DFT results

[rev-vdW-DF2] Rh(acac)(CO)2* → Rh(acac)(CO)* + CO* on Rh(211)/CH3 (5.6 CH3 per nm²), 1.78 nm² cell, acac: acetylacetonate: transition-state Rh–C bond length for the bond being broken = 2.49 Å, TS imaginary mode frequency with a frozen slab (absolute value) = 182 cm-1, total net Bader charge of the adsorbed species in the TS geometry = -0.73 e, zero-point vibrational energy correction to the forward reaction barrier = -0.03 eV